Computed values

Calculations on monoclinic Y2ZrNbN4 (P2/m) with r2SCAN yield a resistivity times mean free path along worst axis of 14.5 ×10⁻¹⁶ Ω m².